compound	symmetry	case	functional	remark	result	experiment
W3AlC2	P6_3/mmc	+2.25% (0001) biaxial strain	LDA	-	density of states within about 0.4 eV of the Fermi energy 0.603 states/eV per atom; mean in-plane stress (negative in compression) 9.645 GPa	-
HfTaAlC	P-3m1	P-3m1 order with 0% unlike pairs	PBE	-	density of states within about 0.4 eV of the Fermi energy 0.329 states/eV per atom	-
Cd2As2O7	Fd-3m	lattice parameters set to Cd2Sb2O7 values	PBE+D3	-	density of states within about 0.4 eV of the Fermi energy 0.172 states/eV per atom	-
Co2RhNiP2	P-62m	external pressure of 5 GPa	PBE	doubtful	density of states within about 0.4 eV of the Fermi energy 0.789 states/eV per atom; spin polarization ratio near the Fermi energy -30.52 %	-
TiCrO4	Pmn2_1	-	PBEsol	-	density of states within about 0.4 eV of the Fermi energy 0.195 states/eV per atom; spin polarization ratio near the Fermi energy 99.77 %; maximum site-projected spin moment 1.633 μB	-
magnetite (Fe3O4)	Fd-3m	uniaxially strained by +2.4% along [111], zero transverse strain	PBE	not the ground state	density of states within about 0.4 eV of the Fermi energy 0.912 states/eV per atom; spin polarization ratio near the Fermi energy -37.52 %; maximum site-projected spin moment 3.931 μB; tension-positive uniaxial stress 5.271 GPa	unstrained Fe3O4 (Fd-3m): ordered moment 3.6 μB (single crystal, for Fe, 298 K, B (octahedral) site, possibly 1.2% Ti, room temperature uncertain)
Ta4S3Se5	Pm	-0.5% (001) biaxial strain	PBE+D3(BJ)	doubtful	density of states within about 0.4 eV of the Fermi energy 0.624 states/eV per atom	-
Ti4GeSi7	C2	under uniaxial strain of -2.4% in the [010] direction	LDA	-	density of states within about 0.4 eV of the Fermi energy 0.347 states/eV per atom	-
MoTiSe3Te	P2_1/m	under uniaxial strain of +0.5% in the [100] direction	LDA	-	density of states within about 0.4 eV of the Fermi energy 0.365 states/eV per atom; energy difference ΔE with respect to the unstrained lattice 0.253 meV/atom; tension-positive uniaxial stress 0.667 GPa	-
Mo2VReS8	Pmm2	+1.2% (010) biaxial strain	PBE+D3(BJ)	-	density of states within about 0.4 eV of the Fermi energy 0.405 states/eV per atom; energy difference ΔE with respect to the unstrained lattice 3.108 meV/atom; mean in-plane stress (negative in compression) 2.644 GPa	-
NdNiPdAl3	P6_3/mmc	biaxially strained by -1.5% in the (0001) plane, cell otherwise fixed	PBEsol	doubtful	density of states within about 0.4 eV of the Fermi energy 1.681 states/eV per atom; spin polarization ratio near the Fermi energy 65.99 %; energy difference ΔE with respect to the unstrained lattice 28.14 meV/atom	-
HfNbTi2O8	Pmmm	-1.2% biaxial strain in the (001) plane	PBEsol	-	density of states within about 0.4 eV of the Fermi energy 0.418 states/eV per atom; energy difference ΔE with respect to the unstrained lattice 6.387 meV/atom; mean in-plane stress (negative in compression) -7.476 GPa	-